exchange reaction SiHCl3(g) + BH3(g) → SiH2Cl2(g) + BH2Cl(g)
functional: transition-state theory with Eckart tunneling on r2SCAN-D4//ωB97X-D3(BJ)
remark: not checked against measurements
log10 rate constant (cm3 molecule-1 s-1, 100 °C, high-P limit): -18.9
log10 rate constant (cm3 molecule-1 s-1, 200 °C, high-P limit): -17.7
log10 rate constant (cm3 molecule-1 s-1, 300 °C, high-P limit): -16.9
log10 rate constant (cm3 molecule-1 s-1, 400 °C, high-P limit): -16.3

gas-phase reaction between TiI4 and SiF2 yielding the insertion product Ti(SiF2I)I3
functional: transition-state theory with Eckart tunneling on ωB97M-V//ωB97X-D3(BJ)
remark: this method missed its lab check on rates; overstated, as the saddle lies below the reactants; may be far slower at low pressure
log10 rate constant (cm3 molecule-1 s-1, 100 °C, high-P limit): -13.4
log10 rate constant (cm3 molecule-1 s-1, 200 °C, high-P limit): -13.5
log10 rate constant (cm3 molecule-1 s-1, 300 °C, high-P limit): -13.6
log10 rate constant (cm3 molecule-1 s-1, 400 °C, high-P limit): -13.6

silylation channel of the gas-phase WF6 + Si2H6 reaction leading to W(SiH3)F5 + SiH3F
functional: transition-state theory with Eckart tunneling on PBE0-D3(BJ)//ωB97X-D3(BJ)
remark: not checked against measurements
log10 rate constant (cm3 molecule-1 s-1, 100 °C, high-P limit): -41.6
log10 rate constant (cm3 molecule-1 s-1, 200 °C, high-P limit): -35.8
log10 rate constant (cm3 molecule-1 s-1, 300 °C, high-P limit): -32.1
log10 rate constant (cm3 molecule-1 s-1, 400 °C, high-P limit): -29.4

gas-phase reaction Zr(N(CH3)2)4 + Si(NH2)4 → Zr(NHSi(NH2)3)(N(CH3)2)3 + HN(CH3)2, second reactant: a molecular model of an amino group; surface modeled: silicon nitride
functional: transition-state theory with Eckart tunneling on PBE0-D3(BJ)//ωB97X-D3(BJ)
remark: not checked against measurements; another of the model's groups binds in the highest saddle, which may lie too low; overstated, as the saddle lies below the reactants
log10 rate constant (cm3 molecule-1 s-1, 100 °C, high-P limit): -14.1
log10 rate constant (cm3 molecule-1 s-1, 200 °C, high-P limit): -14.5
log10 rate constant (cm3 molecule-1 s-1, 300 °C, high-P limit): -14.8
log10 rate constant (cm3 molecule-1 s-1, 400 °C, high-P limit): -14.9

bimolecular oxidative-addition reaction between Ir(CH2CHCH2)(CO)3(g) and Si2H6(g) producing Ir(CH2CHCH2)(SiH3)2(CO)3(g)
functional: transition-state theory with Eckart tunneling on PBE0-D3(BJ)//ωB97X-D3(BJ)
remark: the same calculation in ωB97M-V missed its lab check on rates; part of the path wasn't followed, so the barrier may be higher; may be far slower at low pressure
log10 rate constant (cm3 molecule-1 s-1, 100 °C, high-P limit): -23.4
log10 rate constant (cm3 molecule-1 s-1, 200 °C, high-P limit): -21.5
log10 rate constant (cm3 molecule-1 s-1, 300 °C, high-P limit): -20.3
log10 rate constant (cm3 molecule-1 s-1, 400 °C, high-P limit): -19.4

gas-phase oxidative addition Ru(C2H5)Cp(CO) + CH3OH → RuH(C2H5)(CH3O)Cp(CO)
functional: transition-state theory with Eckart tunneling on PBE0-D3(BJ)//ωB97X-D3(BJ)
remark: the same calculation in ωB97M-V missed its lab check on rates; may be far slower at low pressure
log10 rate constant (cm3 molecule-1 s-1, 100 °C, high-P limit): -27.6
log10 rate constant (cm3 molecule-1 s-1, 200 °C, high-P limit): -24.9
log10 rate constant (cm3 molecule-1 s-1, 300 °C, high-P limit): -23.1
log10 rate constant (cm3 molecule-1 s-1, 400 °C, high-P limit): -21.8

gas-phase formation of Mo(OOH)F5 and HF from MoF6 and H2O2 by protonolysis
functional: transition-state theory with Eckart tunneling on PW6B95-D3(BJ)//ωB97X-D3(BJ)
remark: the same calculation in ωB97M-V missed its lab check on rates
log10 rate constant (cm3 molecule-1 s-1, 100 °C, high-P limit): -21.8
log10 rate constant (cm3 molecule-1 s-1, 200 °C, high-P limit): -20.1
log10 rate constant (cm3 molecule-1 s-1, 300 °C, high-P limit): -19.0
log10 rate constant (cm3 molecule-1 s-1, 400 °C, high-P limit): -18.2

addition reaction MoO2Br2 + H2 → MoH(O)(OH)Br2 in the gas phase
functional: transition-state theory with Eckart tunneling on PBE0-D3(BJ)//ωB97X-D3(BJ)
remark: not checked against measurements; may be far slower at low pressure
log10 rate constant (cm3 molecule-1 s-1, 100 °C, high-P limit): -33.6
log10 rate constant (cm3 molecule-1 s-1, 200 °C, high-P limit): -29.3
log10 rate constant (cm3 molecule-1 s-1, 300 °C, high-P limit): -26.3
log10 rate constant (cm3 molecule-1 s-1, 400 °C, high-P limit): -24.2